- B8 AlAs, -2% axial strain in the [0001] direction: r2SCAN avg. transverse strain εT 0.462 %
- In₂Pt₃ (P6₃/mmc, #194), -3% axial strain in the [11̄00] direction: r2SCAN avg. transverse strain εT 1.027 %
- Pt₃VSe₆Te₂ (P3m1, #156), +1% axial strain in the [112̄0] direction: r²SCAN+D3(BJ) avg. transverse strain εT -0.465 %
- Al₃NiRhPt (P4mm, #99), +2.4% axial strain in the [110] direction: r2SCAN avg. transverse strain εT -0.819 %
- ZrNbGa (I4/mmm), +1% uniaxial strain along [110]: r2SCAN avg. transverse strain εT -0.179 %
- Bi3Se4 (R-3m), -2% uniaxial strain along [0001]: r²SCAN+D3(BJ) avg. transverse strain εT 0.452 %
- LaCmBr₃Cl₃ (P6̄, #174), +1.5% axial strain in the [112̄0] direction: PBEsol avg. transverse strain εT -0.383 %
- Zn₂PbSrO₂S₂ (P3m1, #156), -1.2% axial strain in the [112̄0] direction: r²SCAN+rVV10 avg. transverse strain εT 0.395 %